DFT results

O vacancy in the near-interface region of crystalline monoclinic HfO2(001) on amorphous SiO2, 0.8 Å into the monoclinic HfO2 from interface 2, at a site bonded to 2 Hf / HSE06 (remark: one site in one model) / net spin moment of the cell at charge -1 1 μ_B / shortest distance between Hf atoms on opposite sides of the vacancy, charge state -1 3.16 Å / largest Hirshfeld-projected spin on any one atom, an Hf atom, charge state -1 0.47 μ_B
Si-terminated bare CoSi2(111) surface (outermost trilayer Si-Co-Si), C atom (bonded to H and 2 C, and to Si of the surface) of intact adsorbed acetylacetone (enol), coverage 0.91 per nm² / RPBE ΔSCF on r2SCAN+rVV10 geometries (remark: not checked against measurements) / core-level C 1s binding-energy shift (relative to C bonded to H and 2 C in gaseous Hacac, after adding the adsorbate-free surface's work function) -0.54 eV
wurtzite GaN doped with 50% Sc on the cation sites, stress-free, one quasi-random Ga24Sc24N48 cell / r2SCAN+rVV10 (remark: not checked against measurements) / √(C_33^D/ρ) 6.60 km s⁻¹
[AuBr3(H2O)] (solvent: water), square planar, singlet / ωB97M-V/SMD//B3LYP-D4 with 12 explicit outer waters / total charge on the outer waters from IAO population analysis 0.16 e
monoclinic (P21/c) Hf0.5Zr0.5O2 with Te on 12.5% of the cation sites, stress-free, one quasi-random Hf14Zr14Te4O64 cell / LDA (remark: not checked against measurements) / total energy relative to the ferroelectric orthorhombic phase (Pca21) -42.5 meV per formula unit
InGaZnO4 (No. 10), Hg_Ga defect, with its cations ordered, net spin 0 μB at charge +1 and 1 μB at charge 0 / HISS (remark: a lower electronic state was found; such barriers missed their lab check, and real ones can be far lower) / classical thermal barrier for electron capture from the 1D configuration-coordinate model, starting charge state +1 1.33 eV / Marcus electron-capture barrier, q = +1 1.62 eV / hole capture barrier E_b (classical, CCD, initial charge state q = 0) 0.01 eV / E_b (Marcus), hole capture, q = 0 0.01 eV
N vacancy in a stack of orthorhombic Hf0.5Zr0.5O2 between TiN(111) electrodes with 5.6 more O per nm², 3.5 Å inside the electrode from interface 1, at a site bonded to 6 Ti, 6.3×10¹³ per cm² / HSE06 (remark: one site in one model; run without spin; only its sign was checked against measurements) / Δφ_bn (positive if EWF rises) -0.03 eV
added Sb atom in a-Al2O3, mean over cells' lowest sites / PBEsol on r2SCAN geometries (remark: not checked against measurements; a learned potential made the glass) / (3+/+) charge transition level above the VBM 1.52 eV / (+/−) charge transition level above the VBM 2.54 eV